formula & system & theory & remark & formation energy at the electrode's Fermi level (against double hcp La and hcp Ti) [eV] \\
\hline
La_Ti in the TiN(001)–m-HfO$_2$(010)–TiN(001) capacitor stack with 7.5 surplus O per nm² & site in the electrode's interface layer (interface 1), CN(N) = 5, CN(O) = 1, 9.4×10¹³ cm⁻² & HSE06 & one site in one model; a hybrid's energy for a metal is a doubtful reference; not checked against measurements & 0.13 \\